Sc2Bi2TeSe (P4mm), -1% biaxial strain in the (100) plane by DFT (PBEsol) -> volume per atom 25.1 A^3/atom
Zr7W6O30 (P3) by hybrid DFT (HSE06) -> volume per atom 13.9 A^3/atom
SrPb$_{2}$Te$_{3}$ (#164) by hybrid DFT (HSE06) -> volume per atom 35.7 A^3/atom
MgCd$_{2}$Hg$_{2}$Te$_{5}$ (#160) by DFT (r2SCAN) -> volume per atom 35.1 A^3/atom